compound; system; functional; remark; charge state with minimum formation energy at the Al0.25Ga0.75N VBM [e]; thermodynamically stable charge state at EF = E_CBM in Al0.25Ga0.75N [e]
interstitial H near the interface of Si3N4 on the polar faces of Al0.25Ga0.75N; 1.2 Å into the Al0.25Ga0.75N from interface 1, the metal face, (0001), of Al0.25Ga0.75N against Si3N4, bonded to 1 N at charge +1, bonded to 2 Al + 1 Ga at charge -1; r2SCAN meta-GGA; "one site in one model; shallow levels aren't counted; its depth differs with its charge"; 1; -1